[rev-vdW-DF2//r2SCAN+rVV10] a-SiO2 (4.1 OH/nm²), reaction O-[C5H13O2Si]* + MoCl5 → O-MoCl4* + [C5H13O2Si]Cl at a full inhibitor layer of trimethoxy(propyl)silane (bound by Si(nPr)(OMe)3 + H* → SiC5H13O2* + CH4O; 2.8 per nm²), less one molecule per cell,, 1.45 nm² supercell (remark: not checked against measurements; one patch of a glass that a learned potential made; the slab has a lower form): transition-state energy (relative to the separated reactants) = 1.35 eV, activation barrier (from the adsorbed state) = 2.35 eV, reaction energy (from the separated reactants to the adsorbed products) = -0.15 eV, reaction energy (from the separated reactants to the separated products) = 0.23 eV